DFT results

| Crystal | Space group | System | Theory | Remark | Result |
|---|---|---|---|---|---|
| a shorted capacitor of polar (Pca21) Hf0.5Zr0.5O2 (001) between Ta-ended TaN(111) electrodes | - | 10 cation planes thick, ordered alloy, rock-salt TaN strained to fit the film, abrupt single-domain model, polarization counted from cubic fluorite | PBEsol with a finer k-mesh on r2SCAN+rVV10 geometries | the same calculation in HSE06 missed its lab check; an electrode reconstructed | Schottky barrier for electrons Φ_Bn (P away from the contact) 0.84 eV; electron Schottky barrier height with polarization pointing toward the interface 1.56 eV; hole SBH at the interface on the tail side of the polarization vector 3.21 eV; hole barrier height for polarization directed toward the interface 2.48 eV |
| zinc-blende CdTe | F-43m | interstitial Na, with the pure elements as reservoirs | rev-vdW-DF2 with HSE06 band edges | a lower state may be missing; not checked against measurements | formation energy for E_F in the middle of the band gap -0.85 eV; defect charge state q (E_F at midgap) 1 e |
| otherwise clean GaSb(110) | - | reaction CH3* + H* → CH4(g) (recombinative desorption) at two top atoms that face each other across a trough (Ga-CH3 and Sb-H), 1.58 nm² cell | transition-state theory on rev-vdW-DF2//r2SCAN+rVV10 | r2SCAN+rVV10 missed its lab check on barriers | common logarithm of the reaction rate constant over the barrier (s⁻¹) at T = 400 °C 5.2; common logarithm of the reaction rate constant over the barrier (s⁻¹) at T = 550 °C 6.5; common logarithm of the reaction rate constant over the barrier (s⁻¹) at T = 700 °C 7.4 |
| O vacancy with added S near the amorphous HfO2/amorphous InGaZn4O7 interface | - | 0.2 angstroms inside the HfO2 (amorphous) from interface 1 | r²SCAN | one site in one model; one charge is only metastable; the defect moves or rebonds away from this site; includes a wider rearrangement of the stack; its depth differs with its charge; the same calculation in HSE06 missed its lab check | thermodynamic charge-state transition energy (+4/+3) measured from the valence band top of amorphous InGaZn4O7 2.05 eV; thermodynamic charge-state transition energy (+4/0) measured from the valence band top of amorphous InGaZn4O7 1.40 eV |
| zinc-blende silicon carbide | - | copper substitutional on silicon, 3C polytype, charge -2, spin 1/2, about C1 symmetry, nucleus: C with 4 Si at 1.87 to 1.91 Å, 4.76 Å from the atom with the most spin, the lower in isotropic coupling's size of 2 such | DD-PBE0 on HSE06 geometries | - | isotropic ¹³C hyperfine coupling constant 9.03 MHz; axial component b of the carbon-13 hyperfine tensor (A∥ = a + 2b) 1.72 MHz; integrated spin magnetization in the atom's Voronoi volume 0.016 electrons |
| vacant Ge site near the boundary between SiO2 and a Ge(001) substrate | - | 3.4 Å into the Ge from interface 1, at a site bonded to 4 Ge | HSE | one site in one model; not converged with the cell's size; this method missed its lab check | E_t − E_v (-1/-2), Ge 0.17 eV; E_CBM(Ge) − ε(-1/-2) 0.49 eV; thermodynamic charge-state transition energy (-1/-2) measured from the valence band top of amorphous SiO2 3.57 eV; separation between the amorphous SiO2 conduction-band edge and the -1/-2 trap level, E_C − E_t 3.91 eV |
| amorphous indium gallium zinc oxide with an atomic ratio of In:Ga:Zn = 10:1:1 | - | O atom (bonded to 4 In at 2.13 to 2.35 Å), sample 5, generated by quenching, no defect introduced | HSE06 on r2SCAN geometries | such values missed their lab check; a learned potential made the glass; the sign means little, as η is near 1 | ¹⁷O QCC (C_Q) -3.28 MHz |
| amorphous In-Zn oxide (In:Zn = 2:1) | - | 12 O atoms (those within 4 Å of the defect) at an O vacancy (charge 0; the missing O was bonded to 3 In; nearest metals In at 1.7 Å, In at 2.3 Å, In at 2.5 Å, In at 3.0 Å and In at 3.2 Å) | r²SCAN | not checked against measurements; a learned potential made the glass; the structure isn't a minimum in HSE06 | average defect-induced change in the initial-state O 1s binding energy of the same atoms 0.01 eV |